Calculated properties

## an O vacancy holding one H in amorphous Sn-Zn oxide (Sn:Zn = 2:1), mean over sites
DD-PBE0 results
remark: a learned potential made the glass; not checked against measurements; in r2SCAN it would probably ionise first at some sites
lowest single-hop barrier (charge +1, from H on metal to a hydroxyl): 1.11 eV

## an O vacancy holding one H in amorphous In-Sn oxide (In:Sn = 9:1), mean over sites
HISS results
remark: a learned potential made the glass; not checked against measurements; in r2SCAN it would probably ionise first at most sites
lowest single-hop barrier (charge +1, from H on metal to a hydroxyl): 1.61 eV
lowest single-hop barrier (charge +1, H moves among the metals): 1.50 eV

## F on O's site in amorphous In-Ga-Zn oxide (In:Ga:Zn = 4:1:1), mean over sites
r2SCAN results
remark: a learned potential made the glass; not checked against measurements; a lower hop is often missed; one hop doesn't show how mobile it is
lowest single-hop barrier (charge +1, F moves to another place): 1.61 eV

## an interstitial N2 molecule in amorphous In-Zn oxide (In:Zn = 2:1), mean over sites beside voids
r2SCAN results
remark: a learned potential made the glass; not checked against measurements; a lower hop is often missed; one hop doesn't show how mobile it is
lowest single-hop barrier (charge 0, N2 moves to another place): 1.35 eV